First-principles data

With HSE06, we obtain for bismuth diselenide (C2/m, No. 12) a computed E_g^dir of 1.30 eV.
Calculations on Y6TeO12 (R-3, No. 148) with HSE06 yield a computed E_g^dir of 4.97 eV.
With HSEsol, we obtain for Ge2Te3 (R-3c, No. 167) a computed E_g^dir of 0.72 eV, a computed energy gap including spin-orbit interaction of 0.37 eV, a density ρ of 5.34 g/cm^3 and an energy relative to competing phases of 100 meV atom⁻¹.
With r2SCAN, we obtain for Si2(CN2)N2 (Aea2) a computed E_g^dir of 4.96 eV.
Calculations on SrO3 (strontium oxide) (Aea2, No. 41) with HSE06 yield a computed E_g^dir of 4.50 eV and a computed energy gap including spin-orbit interaction of 4.50 eV.
Calculations on AgZnGaS3 (silver zinc gallium sulfide) (Cm, No. 8) with HSE06 yield a computed E_g^dir of 1.98 eV and a computed energy gap including spin-orbit interaction of 1.93 eV.
With r²SCANh, we obtain for AlCu2BSe4 (I-4, No. 82) a computed E_g^dir of 2.58 eV, a computed energy gap including spin-orbit interaction of 2.54 eV, a density ρ of 5.20 g/cm^3 and an energy relative to competing phases of 17 meV atom⁻¹.
With r2SCAN, we obtain for Ga2Si2O7 (C2/c, No. 15) a computed E_g^dir of 4.70 eV.